DFT results

| Compound | Space group | Method | Result |
|---|---|---|---|
| calcium palladium platinum phosphide Ca2Pd2Pt4P | I4/mmm, No. 139 | DFT-r2SCAN | absorptive part of the interband relative permittivity at 0.5 eV 67; absorptive part of the interband relative permittivity at 0.75 eV 66; absorptive part of the interband relative permittivity at 1 eV 39; absorptive part of the interband relative permittivity at 1.25 eV 28; absorptive part of the interband relative permittivity at 1.5 eV 20; absorptive part of the interband relative permittivity at 2 eV 17 |
| Fr2SiCl6 | Fm-3m, No. 225 | DFT-HSE06 | calculated electronic band gap 4.69 eV |